compound & symmetry & case & functional & remark & result \\
\hline
gaseous BPhCl2⁻ & - & doublet, anion of: dichloro(phenyl)borane & ωB97X-D3(BJ) & - & Hirshfeld charge on B 0.02 e; summed Hirshfeld atomic charges of the phenyl ligand -0.60 e; Hirshfeld charge on each Cl atom -0.21 e; Hirshfeld spin population on the B atom 0.32; Hirshfeld spin density on the phenyl group 0.54; unpaired spin population on each chlorine from Hirshfeld analysis 0.07 \\
monoclinic HfO2 & - & complex of interstitial Li and N at the O position, charge +1, spin 1/2, on the O site with 3 Hf at a mean 2.08 Å, about C1 symmetry, nucleus: Hf with 6 O at 2.05 to 2.24 Å and 1 N at 2.14 Å, 2.14 Å from the atom with the most spin & DD-PBE0 on HSE06 geometries & this charge is never the stable one & Voronoi spin population of the atom 0.004 electrons \\
interstitial B atom beneath the Ir(100) surface & - & 1.7 B atoms/nm², most stable site up to 2.15 Å deep & BEEF-vdW on rescaled rev-vdW-DF2 geometries & the same calculation in rev-vdW-DF2 missed its lab check on pure metals; the real surface reconstructs, unlike this one; a host atom moved far off its site & energy change on absorbing one boron atom from BH3 gas, leaving 3/2 H2 in the gas phase (negative if energy is released) -0.44 eV; ΔE relative to on-surface B 1.78 eV \\
scission of surface-bound CH3OH into surface-bound CH3 and OH on Rh(111) predosed with F to 11.9 atoms/nm² & - & 1.01 nm² cell & RPBE//rev-vdW-DF2 & not checked against measurements & reaction energy relative to isolated adsorbed species, without coadsorbate interactions 1.48 eV \\
(101) surface of α-cristobalite SiO2 with 4.9 Q³ silanols/nm² & - & band of the torsion of NH2 bonded to Hf (mixed with the bend of OH bonded to Hf and Si; one mode per cell) at the reacting site after the step O-HfBr3* + NH3 → O-HfBr2(NH2)* + HBr (earlier: HfBr4 binds at O-H and loses Br as HBr), 1.6 nm² cell & r2SCAN+rVV10 & such values missed their lab check in r2SCAN+rVV10; the product may have lower forms; less sure, as it couples to atoms that were held & band position (harmonic approximation) 433 1/cm \\
ordered Hf0.5Zr0.5O2 & Pc, #7 & complex of W at the Hf position and Al at the Zr position, polar orthorhombic phase, Hf and Zr in alternate (001) planes, charge -2, spin 3/2, about C1 symmetry, nucleus: O with 1 Hf at 2.03 Å and 2 Zr at 2.03 to 2.14 Å, 2.89 Å from the atom with the most spin & r2SCAN on HSE06 geometries & in a test radical the isotropic part was over 25% off the all-electron value & ¹⁷O hyperfine coupling (Axx + Ayy + Azz)/3 -7.56 MHz; ¹⁷O anisotropic HFCC A_aniso (A∥ = A_iso + 2A_aniso) -0.85 MHz \\
interstitial O near the interface of SiO2 on Si0.75Ge0.25(001) strained to Si & - & 1.7 Å into the Si0.75Ge0.25 from interface 1, bonded to 3 Si at charge +2, bonded to 2 Si at charge 0 & HISS & one site in one model; shallow levels aren't counted & lowest-energy charge state over the entire Si0.75Ge0.25 bandgap 0.00 e \\
zinc oxide ZnO & - & vanadium at the Zn position, charge +1, 2 unpaired electrons, no free-carrier scattering, 1e20 defects/cm³, averaged over directions & HSE06 (partly with r2SCAN force constants) + T-matrix and Boltzmann transport & the same calculation in r2SCAN missed its lab check on dopants that give free carriers; the defect's scattering is probably a little low; leaves out scattering by the defect's spin or reorientation & phonon thermal conductivity at 200 K 82.3 W/mK; phonon thermal conductivity at 400 K 34.7 W/mK; phonon thermal conductivity at 600 K 21.0 W/mK \\
single-layer MoS2 in which S has been replaced by O at a density of 8.6 per square nanometre & - & recoil ejection of MoO from the surface, kick along the outward normal to the group MoO as a whole with ligands that it shared with its neighbours, which has 3 Mo-S, 2 Mo-O and 2 O-Mo bonds to the surface and whose Mo lies 1.63 Å below the highest atom, 1.40 nm² cell at 0 K & r²SCAN & - & average Mo-S bond length to the surface before the kick 2.41 Å; average Mo-O bond length to the surface before the kick 2.15 Å; average O-Mo bond length to the surface before the kick 2.14 Å; Mo–O distance inside the group before the recoil kick 2.07 Å; total QTAIM charge of the group prior to recoil 0.54 e; q_Bader of the kicked Mo (before the kick) 1.48 e \\
amorphous GeSe2 & - & reaction Se-Se + H2S → Se-SH + H-Se of one molecule with one Se-Se bond, at one 2.35 Å bond picked as typical, with the attacked Se bonded to 1 Se and 1 Ge, and the leaving Se to 1 Se and 1 Ge at an angle of 94° to the bond, at the transition state & r2SCAN+rVV10 & a learned potential made the glass; the highest of 2 saddles; leaves out any barrier to the bond's final parting; a higher saddle may lie on the way & imaginary frequency (rest of the glass fixed) 558 1/cm; attacked selenium to leaving selenium distance 2.35 Å; interatomic distance from the attacked Se center to the S of the reacting molecule 3.63 Å; interatomic distance between the reacting molecule's S and the migrating H 2.36 Å; distance d(Se–H) between the leaving and transferred atoms 1.54 Å \\
gaseous TeOCl & - & name: chlorooxotellurium & binary-encounter-Bethe (BEB) theory on G0W0 levels//ωB97X-D3(BJ) & not checked against measurements & 70 eV total electron ionisation (EI) cross-section 9.64 Å²; 100 eV total electron ionisation (EI) cross-section 9.28 Å²; 200 eV total electron ionisation (EI) cross-section 7.24 Å²; 500 eV total electron ionisation (EI) cross-section 4.19 Å²; 1000 eV total electron ionisation (EI) cross-section 2.52 Å² \\
H at an interstitial site in low-density amorphous InGaZnO4, ρ = 5.53 g cm⁻³ & - & charge +1, as a hydroxyl whose O is bonded to Ga at 1.90 Å, Zn at 2.10 Å, Zn at 2.13 Å, with the next O 1.83 Å from H & r²SCAN & a learned potential made the glass; this method's wavenumbers just missed their lab check & ν_O-H (harmonic) 3196 1/cm; O–H bond distance 0.993 Å; net Bader charge of H 0.62 e \\
I/Si(100), coverage 10.2 I nm⁻², adsorbed on the clean p(2×2) buckled-dimer reconstruction & - & reaction I(g) → I(surface), 1.18 nm² cell & HSE06//r2SCAN+rVV10 & r2SCAN+rVV10 missed its lab check on metals; a rebuilt layer, which a real surface needn't reach & average ΔE of reaction over the coverage range from zero to the present coverage -2.08 eV \\
α-Al2O3 & - & complex of Zn at the Al position and Mg at the Al position, charge +1, spin 3/2, about C1 symmetry & PBEsol on HSE06 geometries & - & sum of Al atomic spin populations -0.01 electrons; sum of Mg atomic spin populations 0.01 electrons; sum of O atomic spin populations 2.83 electrons; sum of Zn atomic spin populations 0.18 electrons \\
ScN & Fm-3m & in tension along [111], other stresses relaxed & r²SCAN & past the first instability in r2SCAN & tensile stress (true) at 10% extension 40.4 GPa; tensile stress (true) at 12.5% extension 49.3 GPa; tensile stress (true) at 15% extension 57.4 GPa; tensile stress (true) at 17.5% extension 64.7 GPa; tensile stress (true) at 20% extension 71.1 GPa; tensile stress (true) at 22.5% extension 76.7 GPa \\
gallium nitride GaN & - & complex of Cd at the Ga position and Cd at the Ga position, charge -1, spin 1/2, about Cs symmetry, nucleus: Ga with 4 N at 1.89 to 1.95 Å, 1.89 Å from the atom with the most spin, mean of 2 alike & DD-PBE0 on HSE06 geometries & the isotropic part lacks core polarization & isotropic hyperfine parameter a(⁶⁹Ga) -75.6 MHz; ⁶⁹Ga anisotropic hyperfine parameter b (A∥ = a + 2b) -1.46 MHz \\
zinc-blende InP & F-43m & Cu on In's site, net spin 2 μB at charge 0 and 1 μB at charge -1 & HSE06 & such values missed their lab check & effective phonon energy ħΩ in charge state 0, along the 0/-1 configuration coordinate 12 meV; Franck–Condon relaxation energy in charge state -1 after a vertical transition from charge state 0 0.10 eV; Huang–Rhys S of the final charge state -1 after a vertical transition at the geometry of charge state 0 6.7; effective phonon energy ħΩ in charge state -1, along the 0/-1 configuration coordinate 13 meV; PL FWHM (0 K, electron capture, initial charge 0) 0.11 eV \\
amorphous InGaZnO_x (In/Ga/Zn molar ratio 3/1/2) & - & Zn atom (neighbours O at 1.91, 2.01 and 2.05 Å; H at 1.67 Å; nearest metal Zn at 2.66 Å; 1.67 Å from the defect) at an O vacancy with one H 4.0 Å away (charge -1; as H on metal; the missing O was bonded to 2 In and 2 Zn; the metals nearest to the vacant site are In at 1.3 Å, In at 1.7 Å, In at 2.8 Å, Zn at 3.8 Å and Ga at 3.8 Å) & r2SCAN ΔSCF & not checked against measurements; a learned potential made the glass; metals trap two of the electrons, and in HSE06 such forms are almost never as stable as charge +1; without the cell's charged background, about 0.2 eV higher per unit of positive charge & EB(Zn 2p) − ⟨EB(Zn 2p, defect-free film)⟩ 0.14 eV \\
amorphous InGaZnO_x (In/Ga/Zn molar ratio 1/3/6) & - & Zn atom (bonded to 4 O; to 5 O without the defect; 2.35 Å from the defect) at an O vacancy holding one H (charge +1; as H on metal; the missing O was bonded to 2 Ga and 2 Zn; nearest metals Zn at 1.8 Å, Ga at 1.9 Å, Ga at 2.4 Å, Zn at 2.4 Å and Ga at 3.5 Å) & r²SCAN & not checked against measurements; a learned potential made the glass; without the cell's charged background, about 0.2 eV higher per unit of positive charge; with the core hole its sign may differ & initial-state Zn 1s core-level binding energy shift relative to the Zn average in the defect-free film 0.27 eV; Zn 1s binding energy shift in the initial-state approximation, relative to the same atom without the defect 0.30 eV \\
the aqueous half-reaction [WOF(OH)2(H2O)2] + H⁺ + e⁻ ⇌ [WF(OH)3(H2O)2] & - & - & ωB97M-V/SMD//B3LYP-D4 with no outer waters & this method missed its lab check; the method's mean absolute error on like measurements is 0.49 V & standard potential E° vs. SHE -0.87 V \\
Au & Fm-3m, #225 & Mg_Au at the (111) CTB & r2SCAN (VASP) & - & Bader charge of Mg at the site nearest the fault plane 1.6 e; d_min(Mg–Au) at the site closest to the fault plane 2.891 Å; off-center displacement of Mg at the site closest to the fault plane 0.00 Å; QTAIM charge of Mg at a site remote from the fault 1.6 e; d_min(Mg–Au) far from the fault 2.891 Å; off-site shift Δr(Mg) at a site remote from the fault 0.00 Å \\
diamond (C) & - & complex of substitutional N and substitutional N, charge 0, D3d symmetry, atom: one of the defect's two N, with 3 C as neighbours & r²SCAN & - & largest principal self-force constant with all other atoms frozen 52.4 eV/Å²; intermediate principal value of the onsite force-constant tensor Φii (all other atoms clamped) 51.2 eV/Å²; minimum principal value of the onsite force-constant tensor Φii (all other atoms clamped) 29.7 eV/Å² \\
4H-SiC & P63mc, #186 & complex of S at the C position and Be at the Si position, 4H polytype, charge +1, spin 1/2, on the hexagonal site of Si and the quasi-cubic site of C, about C1 symmetry, nucleus: S with 1 Be at 2.09 Å and 3 Si at 2.17 to 2.19 Å, part of the defect, 3.08 Å from the atom with the most spin & PBEsol on HSE06 geometries & the isotropic part lacks core polarization & ³³S Fermi contact hyperfine coupling 1.62 MHz; ³³S anisotropic hf interaction constant b (A_parallel = a_iso + 2b) 2.52 MHz \\
β-Si3N4(0001) with 6.0 NH2 and 6.0 NH per nm² & - & band of the antisymmetric N-H stretch of weakly hydrogen-bonded NH2 bonded to Hf and Si (the lower in wavenumber of 2 such; one mode per cell) at the reacting site after the step N-H* + N-Hf(NH2)3* → (N)2Hf(NH2)2* + NH3 (earlier: HfCl4 binds at N-H and loses Cl as HCl, then NH3 replaces the grafted group's Cl with NH2, releasing HCl (three times)), 1.5 nm² cell & PBEsol & the product may have lower forms & bond length averaged over the stretching bonds 1.031 Å \\
Mo & Im-3m, #229 & I randomly substituted for Mo, 3.0 per 100 lattice sites, atoms at rest, averaged over directions & PBEsol + Kubo-Greenwood & - & residual (zero-temperature) resistivity 26.7 μΩ·cm; ρ_res/c (c = defect concentration) 8.9 μΩ cm per % of sites \\
Ru(C2H5C5H4)2 on clean tungsten (110) & - & coverage 0.88 per nm², intact & rev-vdW-DF2 & the same calculation in r2SCAN+rVV10 missed its lab check; partly dissociated, with a bond stretched by over 18% & adsorption energy (negative if bound) -3.94 eV \\
initially bare NbN(100) after replacing 2.6 N per nm² with O & - & 0.78 nm² cell & RPBE//r2SCAN+rVV10 & a rebuilt layer, which a real surface needn't reach & Φ 3.67 eV; work function shift with respect to the unmodified surface 0.67 eV \\
S adsorbed on Si/Ti-terminated TiSi(210) & - & axes b < c < a, 1.0 S atoms/nm², most stable site & rev-vdW-DF2 & this method missed its lab check on pure metals & adsorption energy Ead of sulfur with μ_S = E(H2S) − E(H2) (gas-phase molecules, Ead < 0 exothermic) -2.06 eV \\
monoclinic ZrO2 & - & complex of interstitial F and F at the O position, charge -1, spin 1/2, on the O site with 3 Zr at a mean 2.09 Å, about C1 symmetry, nucleus: Zr with 6 O at 2.03 to 2.30 Å and 1 F at 2.34 Å, 3.42 Å from the atom with the most spin & DD-PBE0 on HSE06 geometries & not checked against measurements & e²qQ/h (⁹¹Zr) -42.9 MHz \\
reaction Ni(CO)4* → Ni(CO)3* + CO* on Ni-terminated δ-Ni2Si(100) (axes b < a < c) precovered with 13.4 Si per nm² & - & 1.05 nm² cell & optB88-vdW//rev-vdW-DF2 & the same calculation in rev-vdW-DF2 missed its lab check on clean surfaces' barriers & ETS relative to the gas-phase reactant -0.72 eV \\
amorphous InGaZnO_x (In/Ga/Zn molar ratio 3/1/1) & - & O atom (bonded to 3 In and 1 Zn; 3.68 Å from the defect) at interstitial H (charge +1; as a hydroxyl; nearest metals Ga at 2.4 Å, In at 2.6 Å, Ga at 2.6 Å, In at 2.9 Å and In at 2.9 Å) & r²SCAN & such values missed their lab check; a learned potential made the glass & NQCC C_Q for ¹⁷O 3.81 MHz; EFG asymmetry parameter η 0.15 \\
interfacial Nb in the Rh(111)/Si3N4(0001) coincidence interface (beta polymorph of Si3N4) & - & one solute atom per 1.56 nm², matched at 25:3 surface cells, rotated by 30°, Si3N4 strained by 2% and 2% & r²SCAN & not checked against measurements; an idealized interface, with no sites tried inside the Si3N4; the host has moments that may be an artifact; the fracture surfaces are metastable; includes a transfer of charge that parted faces wouldn't have & ΔE_seg^s, bulk Rh substitutional site → Si3N4 fracture surface (negative if segregation is favored) 1.94 eV \\